{"formula": "monoclinic K₂MoO₂S₂(001)", "sg": "C2/c", "case": "8.2 Å film", "xc": "r2SCAN+rVV10", "E_vac − E_VBM [eV]": 6.0}
{"formula": "tetragonal Ta-Pd compound TaPd(100)", "sg": "P4/nmm", "case": "8.2 Å film", "xc": "PBEsol", "work function φ [eV]": 4.2}
{"formula": "Rb2LiCrI6", "sg": "P-3m1", "case": "(10-10) surface, 20.5 Å film", "xc": "HISS", "E_vac − E_VBM [eV]": 6.2}
{"formula": "tetragonal lithium silver molybdenum oxide (LiAgMoO₄)", "sg": "I4̄", "xc": "r2SCAN+rVV10", "formation energy from the elements [eV per atom]": -1.8}
{"formula": "tetragonal sodium thallium niobium oxide (Na₂TlNbO₄)", "sg": "I4̄2m", "case": "(100) surface plane, 5.9 Å film", "xc": "PBEsol", "nearest-neighbor distance averaged over all atoms [Å]": 2.043, "slab thickness between the outermost nuclei [Å]": 4.798, "minimum nearest-neighbour distance [Å]": 1.815}
{"formula": "orthorhombic Cd₃Hg₂Se₂S₃", "sg": "Imm2", "xc": "PET-MAD-S 1.6 (machine-learned potential)", "formation energy from the elements [eV per atom]": -0.6}
{"formula": "Ge4Bi3InTe10", "sg": "Pm", "case": "neutral Ge vacancy (site 3 of 4), 36-atom cell, from the pure elements", "xc": "r2SCAN+rVV10", "formation enthalpy [eV]": 0.9}
{"formula": "trigonal SnGe₁₀Si", "sg": "P3m1", "case": "neutral Sn-site vacancy, 48-atom cell, from the pure elements", "xc": "r²SCAN", "remark": "doubtful", "formation enthalpy [eV]": 1.8}
{"formula": "monoclinic TaMo₃S₄Se₄", "sg": "Pm", "xc": "r2SCAN+D3(BJ)", "volume per atom [Å^3/atom]": 20}
{"formula": "rhombohedral calcium titanium fluoride (CaTiF₆)", "sg": "R3̄", "case": "vanadium incorporated on the Ti sublattice, 1 in 4", "xc": "PBEsol+U", "remark": "doubtful", "net spin magnetic moment per cell [μB]": 1}
{"formula": "hexagonal Li₂Ba₂PSb(112̄0)", "sg": "P6̄m2", "case": "4.7 Å film", "xc": "HSE06", "computed lowest direct bandgap [eV]": 1.204}
{"formula": "orthorhombic MnBiSe₂Br", "sg": "Pnma", "xc": "HSE06", "remark": "not the ground state", "highest spin magnetic moment among all atomic sites [μB]": 4.641}
{"formula": "hexagonal nickel germanide (Ni₂Ge)", "sg": "P6₃/mmc", "case": "Cr incorporated on the Ge sublattice, 25% Cr", "xc": "LDA", "DOS within ~0.4 eV of EF [states/eV per atom]": 0.806, "spin polarization around the Fermi energy [%]": 17.25, "net spin magnetic moment per cell [μB]": 2.229, "highest spin magnetic moment among all atomic sites [μB]": 1.623}
{"formula": "Pd5S2", "sg": "P-1", "xc": "r²SCAN", "DOS within ~0.4 eV of EF [states/eV per atom]": 0.561}
{"formula": "tetragonal Ca-Ir-Al-Ga compound CaIrAlGa₅", "sg": "P4mm", "xc": "LDA", "remark": "doubtful: it includes the strain energy of another functional's geometry", "formation energy from the elements [eV per atom]": -0.4}
{"formula": "hexagonal Cu-Sn compound Cu₃Sn", "sg": "P6₃/mmc", "case": "Pb incorporated on the Cu sublattice, 1 in 18", "xc": "r2SCAN+SOC", "DOS within ~0.4 eV of EF [states/eV per atom]": 0.254}
{"formula": "inverse Heusler Fe₂CoGe", "case": "Mn incorporated on the Co sublattice, 1 in 8", "xc": "PBEsol", "DOS within ~0.4 eV of EF [states/eV per atom]": 0.690, "spin polarization around the Fermi energy [%]": 4.49, "net spin magnetic moment per cell [μB]": 38.24, "highest spin magnetic moment among all atomic sites [μB]": 2.680}
{"formula": "Ga6Al2AsSb7", "sg": "Cm", "xc": "MACE-MPA-0 (machine-learned potential)", "Hill shear modulus [GPa]": 26.50, "Young's modulus (Voigt–Reuss–Hill average) [GPa]": 67.78, "Voigt-Reuss-Hill Poisson ratio ν_VRH": 0.279, "empirical Vickers hardness estimate [GPa]": 4.002}
{"formula": "triclinic Sr-Ca-Mg-Ag compound Sr₄Ca₄MgAg₃", "sg": "P1", "xc": "PET-OMat-S (machine-learned potential)", "Hill shear modulus [GPa]": 8.46, "Young's modulus (Voigt–Reuss–Hill average) [GPa]": 22.35, "highest zone-center phonon frequency of the computed cell [cm⁻¹]": 189.4, "Voigt-Reuss-Hill Poisson ratio ν_VRH": 0.321, "aggregate compressional wave velocity VP [km/s]": 3.154, "speed of sound (shear waves, polycrystal) [km/s]": 1.619}
{"formula": "rhombohedral In₃GaP₂As₂", "sg": "R3m", "case": "Sn incorporated on the P sublattice (site 1 of 4), 1 in 12", "xc": "HSE06", "computed largest Eg near the Fermi energy [eV]": 0.201, "computed occupied-unoccupied gap [eV]": 0.000}
{"formula": "tetragonal Hf-Zr-Zn-Ga compound HfZrZn₂Ga₄", "sg": "I4/mmm", "xc": "PBEsol", "ρ_calc [g/cc]": 8.744, "nearest-neighbor distance averaged over all atoms [Å]": 2.827, "lattice constant a [Å]": 5.708, "lattice constant c [Å]": 7.919, "mean nearest-neighbour (NN) distance of zirconium for a coordination number of 12 [Å]": 2.836, "mean nearest-neighbour (NN) distance of hafnium for a coordination number of 12 [Å]": 2.836}
{"formula": "hexagonal Sr-Mg-Cu compound SrMgCu₂", "sg": "P6₃/mmc", "case": "neutral Cu-on-Mg antisite defect, 32-atom cell", "xc": "HSE06", "DOS within ~0.4 eV of EF [states/eV per atom]": 0.396}
{"formula": "tetragonal Mn-Au-Ag compound MnAu₂Ag(100)", "sg": "I4̄m2", "case": "4.0 Å film", "xc": "LDA", "work function φ [eV]": 4.9}
{"formula": "orthorhombic Sc₅PBiAs₃", "sg": "Imm2", "xc": "r²SCAN", "DOS within ~0.4 eV of EF [states/eV per atom]": 0.164, "mixing energy relative to Sc₅PBi₄ and Sc₅PAs₄ in the Immm structure [meV atom⁻¹]": 27.87}